Computed values

## a 6-layer stack of MoSe2 in AbA BcB CaC AbA BcB CaC stacking, sites lettered from the bottom, anions in capitals
LDA results
remark: not checked against measurements; the LDA lacks long-range dispersion
interlayer binding energy (per interface): 12.84 meV/Å²

## dissociation step *Ru(CO)3 → *Ru(CO)2 + *CO on the (10-11) facet of Ru
harmonic transition-state theory on optB88-vdW//rev-vdW-DF2 results
remark: the same calculation in rev-vdW-DF2 missed its lab check on barriers; the barrier may be too low, as DFT didn't follow the whole path; an earlier saddle may be higher
log10 of the backward rate constant in s⁻¹ (300 °C, per site at unit coverages): 7.7

## gas-phase reaction Al(C2H5)2Cl → Al(C2H5)Cl + C2H5
a collision-limit estimate on PBE0-D3(BJ) with Lindemann falloff results
remark: not checked against measurements
log10 of an upper bound on the rate constant in s⁻¹ (300 °C, in 100 Pa of N2): -7.5

## a-Al2O3 with a surface OH coverage of 7.2 per nm², MoO2Cl2 adsorbed on a full inhibitor layer of 1-octanethiol (bound by OctSH + OH* → C8H17S* + H2O; 4.5 per nm²), in-plane cell area 1.11 nm²
HSE06-D3(BJ)//r2SCAN+rVV10 results
remark: not checked against measurements; one patch of a glass that a learned potential made; the slab has a lower form
molecular adsorption energy (negative if bound): -0.45 eV

## Si(111), with one H on each top Si atom, then modified (H replaced by Cl: 7.8 per nm²), recoil ejection of SiCl from the surface, kick along the outward normal to the group SiCl as a whole, which has 3 Si-Si bonds to the surface and whose Si lies 2.06 Å below the highest atom, 1.15 nm² cell at 0 K, one trajectory after a recoil of 8.435 eV
r2SCAN molecular dynamics results
greatest force pulling the SiCl back: 4.54 eV/Å
rise of the SiCl at the greatest force: 1.09 Å
angle of its flight from the normal (as the SiCl comes clear): 3 degrees
kinetic energy of its lateral motion (as the SiCl comes clear): 0.00 eV
kinetic energy of its rotation and vibration (as the SiCl comes clear): 0.59 eV
kinetic energy of the slab (as the SiCl comes clear): 0.97 eV

## vacuum-separated HfO2 (001) slab containing 6 cation planes and constructed from the non-centrosymmetric orthorhombic structure (space group Pca2_1), polar axis [001], (1×2) surface cell of 52 Å² with 2 × (OH⁻ adsorbed on the P+ surface, H⁺ on the P− surface) and 2 Lu_Hf + 1 V_O, dopants at the slab center
r2SCAN+rVV10 results
remark: not checked against measurements
mean effective coordination number of Lu: 5.8
mean bond length of Lu: 2.190 Å
mean Bader charge of Lu: 2.11 e
shortest distance from Lu to Lu: 3.36 Å
shortest distance from Lu to O vacancy: 2.00 Å
mean change in the bond vectors far from the dopants: 0.14 Å

## electron-impact ion-pair formation from gas-phase MnO3 giving MnO2⁺ and O⁻
ωB97M-V//ωB97X-D3(BJ) results
remark: not checked against measurements; unsure, as CCSD(T) disagrees; the double hybrid and the other functionals disagree; a ground state's spin is unsure
thermochemical threshold energy at 0 K: 12.30 eV

## pristine Cu(111), reaction Hf(NMe2)4 → Hf(NMe2)3* + NMe2* (Hf(NMe2)4 = tetrakis(dimethylamido)hafnium) at a full inhibitor layer of ethanethiol (bound by EtSH → C2H5S* + ½ H2; 6.1 per nm²), less one molecule per cell,, cell footprint 1.48 nm², gas pressure set to 10 Pa
transition-state theory on optB88-vdW//r2SCAN+rVV10 results
remark: not checked against measurements; from a constrained structure, not a true saddle; the final products' energy is unknown; with estimated vibrations
log10 of the net rate per site in s⁻¹, ignoring competing reactions (150 °C): -28.2
log10 of the net rate per site in s⁻¹, ignoring competing reactions (250 °C): -23.8
log10 of the net rate per site in s⁻¹, ignoring competing reactions (350 °C): -20.9

## Ti-alloyed polar Pca2₁ Hf0.5Zr0.5O2 with Ti on 6.25% of cation sites, lattice-matched to the polar phase's (001) plane under +1% biaxial strain, own minimum-energy orientation, cation disorder from a single Hf15Zr15Ti2O64 SQS
r²SCAN results
remark: not checked against measurements
shortest edge of the pseudocubic cell: 5.014 Å
middle edge of the pseudocubic cell: 5.081 Å
longest edge of the pseudocubic cell: 5.318 Å

## the gas-phase reaction BiH2(NH2) → BiH + NH3
ωB97M(2)//PBE0-D3(BJ) results
remark: not checked against measurements; spin-orbit coupling is treated only roughly
reaction enthalpy at 298 K: -26.8 kJ/mol

## bond scission of adsorbed SiH2Cl that gives SiH2* and Cl* on molybdenum (321)
RPBE//rev-vdW-DF2 results
remark: not checked against measurements
reaction energy (each species adsorbed separately): -1.06 eV

## amorphous SiO2 surface at a coverage of 4.1 OH per nm², surface O atom (bonded to Si, and to Si of the adsorbate; 0.4 Å below the adsorbate-free surface's top heavy atom) beside the adsorbed product of the step O-H* + SiH2I2 → O-SiH2I* + HI, adsorbate coverage of 0.69 per nm²
r2SCAN ΔSCF on r2SCAN+rVV10 geometries results
remark: its lab check passed, but had no case like this; one small patch, and a learned potential made the glass; the surface is metastable, as it has a lower form; the product may have lower forms
core-level O 1s binding energy (from the vacuum level of the adsorbate-free surface, calibrated to one measured line): 538.29 eV
core-level O 1s binding-energy shift (relative to the substrate's own line): 0.08 eV
initial-state part of the O 1s shift (relative to the substrate's own line): 0.10 eV
final-state (screening) part of the O 1s shift (relative to the substrate's own line): -0.02 eV